Simulation summary

## single interstitial Ru atom in a-Sc2O3, charge +2, Fermi level at mid-gap, mean over cells' lowest sites
r2SCAN meta-GGA results
remark: not checked against measurements; a learned potential made the glass; the glass settled further in some cells
solution energy with respect to elemental bulk Ru: 2.61 eV
solution energy relative to a free ruthenium atom: -3.66 eV

## NiSi2 (nickel silicide) (space group Fm-3m, No. 225), C at a vacancy trap on the Ni sublattice, C next to 4 Si, including the vacancy's formation, C taken from diamond, removed Ni referred to the pure element
RPBE on rescaled r2SCAN geometries results
remark: not checked against measurements
energy of solution ΔE_sol (ZPE not included): 3.97 eV

## Ru-Ti compound RuTi (space group Pm-3m, No. 221), Ta atom occupying a Ru lattice site, rich limits set by the pure elements or spontaneous vacancies, ignoring other compounds
r2SCAN meta-GGA results
remark: not checked against measurements
Ta impurity formation energy in the Ru-rich limit, referenced to bulk Ta: 2.20 eV
Ta impurity formation energy in the Ti-rich limit, referenced to bulk Ta: 0.51 eV

## SnO2 in non-crystalline form, one Kr atom, at one cell's lowest site, centred 2.28 Å from the nearest atom of the undisturbed glass, closest contact Kr to O 2.65 Å
rev-vdW-DF2 on r2SCAN+rVV10 geometries results
remark: not checked against measurements; a learned potential made the glass
dissolution energy (referenced to the free gas, negative if favorable): 1.68 eV